Computed values

tetragonal Ga2 Ir2 Pr1 [P4/nmm, No. 129], neutral v_Pr defect
functional: r2SCAN
remark: 4f moments left out
change in net magnetic moment per vacancy: 0.00 μB

TaCoNi<sub>2</sub> [No. 38], neutral V<sub>Ni</sub> defect
functional: r2SCAN
change in net magnetic moment per vacancy: 0.00 μB